Simulation summary

[HSE06] MgZn3Se4 [P-43m], Nb on Zn's site, an ordered alloy: dNN(Nb–Se) at q = +3 = 2.41 Å, off-center displacement of Nb (charge state +3) = 0.02 Å, dNN(Nb–Se) at q = +2 = 2.47 Å, off-center displacement of Nb (charge state +2) = 0.02 Å, dNN(Nb–Se) at q = +1 = 2.54 Å, off-center displacement of Nb (charge state +1) = 0.01 Å